Simulation summary

| Formula | Case | Theory | Remark | Energy of the transition state less that on the clean surface, both relative to the gas [eV] |
|---|---|---|---|---|
| H abstraction from H2O* to give OH* and H* on Mo(110) bearing 1.7 PhEt per nm² | 1.75 nm² cell, PhEt: ethylbenzene | optB88-vdW//rev-vdW-DF2 | the same calculation in rev-vdW-DF2 missed its lab check on clean surfaces' barriers; the search may have missed a lower arrangement of the layer; the clean surface's cell may differ in width | 0.21 |